First-principles data

zinc blende gallium monophosphide, substitutional Mn impurity at the Ga site, spin magnetic moments of 4 and 5 μB in charge states 0 and -1, respectively / r²SCAN (remark: from an extrapolated curve; such barriers missed their lab check, and real ones can be far lower) / classical hole-capture energy barrier from the crossing of the configuration-coordinate curves, initial charge -1 0.16 eV
diffusion of the interstitial Cu along the Σ13 (31-40) twin boundary in WC-type TaN / RPBE (remark: not checked against measurements; a path might leave an antisite behind) / lowest activation energy for migration along the boundary minus that in the bulk -1.63 eV / migration barrier in the easiest direction minus the bulk's, plus the segregation energy -7.05 eV
breaking of the Si-O bond in a cluster model of SiO2, Si(OH)F2-OSi(OH)3, on reaction with H2F3⁻ in the aqueous phase, 3 additional explicit water molecules, 1 M etchant, associative mechanism / LC-ωPBE-D3(BJ)/SMD//B3LYP-D4 (remark: this method missed its lab check) / activation free energy at 25 °C (largest rise from the reactants or any earlier minimum) 30.4 kJ/mol / per-bond log10 TST rate (rate in s⁻¹) for 1 M etchant at T = 25 °C 7.5
CH3CH2I* → CH3CHI* + H* on Rh(111) precovered with 3.0 PF3/nm², lateral cell area: 1.01 nm² / r²SCAN+rVV10//rev-vdW-DF2 (remark: the same calculation in rev-vdW-DF2 missed its lab check on clean surfaces' barriers; the barrier may be too high, as the path starts above the reactants' lowest state; any barrier to entering the layer is left out; only an estimate, as no saddle converged; the slab's lower magnetic state isn't used; a reactant or product has no intact minimum; further bonds break past the saddle) / saddle-point energy with respect to the gaseous reactant -0.89 eV
amorphous InGaO_x (In/Ga = 1/2), O atom (bonded to 2 In and 1 Ga at 1.82 to 2.19 Å), quenched, defect-free, sample ID 6 / r²SCAN with semicore states (remark: such values missed their lab check; a learned potential made the glass) / nuclear quadrupole coupling constant C_Q of ¹⁷O 5.49 MHz
amorphous InZnO_x (In/Zn = 5/1), Zn atom (bonded to 4 O; 2.97 Å from the defect) at an O vacancy with one H 2.8 Å away (charge -1; as H on metal; the missing O was bonded to 2 In and 1 Zn; the metals nearest to the vacant site are In at 1.8 Å, Zn at 1.9 Å, In at 2.5 Å, Zn at 2.7 Å and In at 3.6 Å) / r²SCAN (remark: not checked against measurements; a learned potential made the glass; it may ionize in a larger cell; metals trap two of the electrons, and in HSE06 such forms are almost never as stable as charge +1; without the cell's charged background, about 0.2 eV higher per unit of positive charge; with the core hole its sign may differ) / initial-state chemical shift of the Zn 1s binding energy from its mean in the defect-free film -0.07 eV / defect-induced initial-state shift in the Zn 1s binding energy of the same atom -0.26 eV
a single Ag adatom on Mo(110) under 3% of biaxial compression / r²SCAN+rVV10 (remark: not checked against measurements) / lowest-barrier direction's hop activation energy 0.175 eV
α-quartz silicon(IV) oxide in P3221, no. 154, substitutional S impurity at the O site paired with a Na interstitial defect, charge 0, spin 1/2, about C1 symmetry, nucleus: O with 2 Si at 1.61 Å, 3.63 Å from the atom with the most spin / r²SCAN on HSE06 geometries / quadrupolar coupling constant χ of oxygen-17 -5.11 MHz / Voronoi spin population of the atom 0.024 electrons
reaction NH3* → NH2* + H* on Ru/Si-terminated CsCl-type RuSi(110) precovered with 6.2 N per nm², lateral cell area: 0.97 nm² / rev-vdW-DF2 (remark: this method missed its lab check on clean surfaces' barriers; the surface itself rearranges) / forward activation barrier from the adsorbed reactant 1.41 eV / transition-state energy relative to that on the clean surface, both referenced to the gas phase -0.40 eV
cubic OsAl in Pm-3m, no. 221, unsupported Ø 0.48 nm nanowire with [100] axial orientation, made, wire stoichiometry Al2Os2, 4 atoms in the 1D unit cell / RPBE on rescaled r²SCAN geometries (remark: this method missed its lab check on elements' work functions) / work function 4.06 eV
α-gallium mononitride, substitutional Cd impurity at the Ga site paired with a substitutional In impurity at the Ga site, charge +1, spin 1, about C1 symmetry, nucleus: N with 3 Ga at 1.93 to 1.95 Å and 1 Cd at 2.20 Å, 3.54 Å from the atom with the most spin / PBEsol on HSE06 geometries / ¹⁴N isotropic hyperfine coupling constant 2.71 MHz / nitrogen-14 anisotropic hyperfine parameter (A∥ − a)/2 3.89 MHz / ¹⁴N nuclear quadrupole coupling constant 0.53 MHz / Voronoi spin population of the atom 0.202 electrons
Al2O3 on SiO2 (both amorphous), O atom (bonded to 2 Al at 1.68 to 1.74 Å with an angle of 125°; 2.1 Å from the defect's centre; 1.7 Å into the amorphous Al2O3 from the interface) at an O vacancy (charge +2; 0.5 Å into the amorphous Al2O3 from the interface) in a stack / HSE06 (remark: one small model of the interface; includes a wider rearrangement of the stack) / O IAO charge (ground state) -0.94 e
unsupported w-AlN(0001) film (P6_3mc, 7 cation layers), 2 × 2, OH⁻ and H⁺ adsorbed on the positive and negative faces respectively, 3 of each per cell, 1 Lu for Al per 33 Å² cell in the middle layers / r²SCAN+rVV10 (remark: not checked against measurements) / average change in bond vectors upon doping, cation layer 1 counted from the polarization-positive face 0.01 angstrom / average change in bond vectors upon doping, cation layer 2 counted from the polarization-positive face 0.03 angstrom / average change in bond vectors upon doping, cation layer 3 counted from the polarization-positive face 0.08 angstrom / average change in bond vectors upon doping, cation layer 4 counted from the polarization-positive face 0.12 angstrom / average change in bond vectors upon doping, cation layer 5 counted from the polarization-positive face 0.05 angstrom / average change in bond vectors upon doping, cation layer 6 counted from the polarization-positive face 0.01 angstrom
Ta on W's site in free-standing monolayer WS2 (2H) under 2% biaxial tension / r²SCAN+rVV10 (remark: not checked against measurements) / formation energy of the neutral defect, referenced to bcc Ta and bcc W -0.91 eV
hexagonal Ti2AlC in P63/mmc, no. 194, substitutional Ga impurity at the Al site / r²SCAN (remark: not checked against measurements) / heat of solution of gallium (references: bulk Ga and bulk Al) -0.19 eV
calcium and germanium co-doped zinc blende AlN, 25 at.% Ca and 25 at.% Ge on the cation sublattice, zero stress, one Al24Ca12Ge12N48 special quasirandom structure (SQS) / PBEsol (remark: not checked against measurements) / relative energy with respect to the wurtzite phase 91.1 meV per formula unit
amorphous In-Ga-Zn oxide (In:Ga:Zn = 3:1:1), Ga atom (bonded to 4 O; 3.60 Å from the defect) at an O vacancy with one H 2.7 Å away (charge -1; as H on metal; the missing O was bonded to 2 In and 1 Ga; the metals nearest to the vacant site are In at 1.5 Å, Ga at 1.7 Å, In at 2.9 Å, Zn at 3.2 Å and In at 3.3 Å) / r²SCAN (remark: such values missed their lab check; a learned potential made the glass; metals trap two of the electrons, and in HSE06 such forms are almost never as stable as charge +1; includes a lasting rearrangement of the glass) / ⁷¹Ga C_Q -16.0 MHz / quadrupolar asymmetry 0.38
monoclinic hafnium dioxide, substitutional C impurity at the O site paired with a substitutional Sr impurity at the Hf site, charge -2, on the O site with 3 Hf at 2.04 to 2.14 Å, atom: Sr with 6 O at 2.28 to 2.65 Å and 1 C at 2.63 Å, part of the defect / PBEsol ΔSCF on r²SCAN geometries (remark: such values missed their lab check, which had only other elements) / ΔEB(Sr 3d) relative to Sr_Hf (q = -2) 0.75 eV
gas-phase ligand exchange Rh(Me-amd)(CO)2 + SiH2Cl2 → RhCl(CO)2 + SiH2ClN(C(CH3)(NCH3))(CH3), Me-amd: N,N'-dimethylacetamidinate / ωB97X-D3(BJ) / entropy of activation at 298 K and 1 bar (singlet pathway, from separated reactants) -199.8 J/(mol K) / change in zero-point energy on going from the free reactants to the singlet transition state 9.8 kJ/mol
Cu on Si's site near the interface of pseudomorphic Si0.75Ge0.25 on Si(001), Si side of interface 1, 2.0 Å in, site bound to 4 Si / HSE06 (remark: one site in one model) / effective U for charge state 0 0.33 eV / effective U for charge state -1 0.46 eV / effective U for charge state -2 0.39 eV
Si-Si bond cleavage by aqueous HF in the Si(OH)3-Si(SiH3)2GeH3 cluster model of SiGe, 3 additional explicit water molecules, 1 M etchant, associative mechanism / r²SCAN-D4/SMD//B3LYP-D4 (remark: this method missed its lab check; in ωB97M-V/SMD it lies below a neighboring minimum, so is no barrier from that side) / Gibbs free energy of TS3 (H transfer) relative to the separated reactants at 25 °C 11.4 kJ/mol
near-interfacial H_i defect in the a-SiO2/single-layer MoS2 heterostructure, 0.4 Å into the monolayer MoS2 from interface 1, bonded to 1 O at charge +1, bonded to 1 H at charge -1, Fermi level at the VBM of monolayer MoS2, against H2 molecules / HSE06+D3(BJ) (remark: one site in one model; includes a wider rearrangement of the stack; its depth differs with its charge; not checked against measurements) / formation energy of the +1 charge state -0.32 eV
amorphous-phase Zr2Al2O7, reaction Al-O + H2 → Al-H + H-O of one molecule with one Al-O bond, for one 1.81 Å Al–O bond chosen for a low-energy transition state, attacked Al bonded to 5 O, leaving O bonded to 1 Al and 2 Zr at 101° and 125° to that bond / r²SCAN on r²SCAN+rVV10 geometries (remark: barely checked against measurements; a learned potential made the glass; other bonds change too; probably about 0.2 eV too low, to judge by coupled cluster on molecules; the search is unsure in glasses with a metal; the attacked bond doesn't fully break) / E(TS) − E(free molecule) − E(empty glass) 1.51 eV / energy barrier relative to the most stable pre-reaction complex at the bond 0.81 eV
4H-carborundum, substitutional O impurity at the C site, 4H polytype, off-center O on the hexagonal C site, neutral charge state / PBEsol (partly with r²SCAN force constants) + T-matrix (remark: not checked against measurements; from a small supercell, whose images affect the defect strongly) / lowest phonon scattering resonance frequency (sharp or broad) from phase-shift analysis 4.7 THz